Computed values

Crystal, Case, Theory, Remark, "ICOHP(Br-Y), mean for added Br bonded to 3 Y [eV]", Average Br–Y ICOBI of added Br atoms coordinated to 3 Y
initially bare C-type (bixbyite) Y2O3(111) after 2-for-1 substitution of Br for O at 3.1 O sites per square nanometer, 1.94 nm² slab cell, r2SCAN+rVV10, "a rebuilt layer, which a real surface needn't reach; from a provisional projection", -2.33, 0.37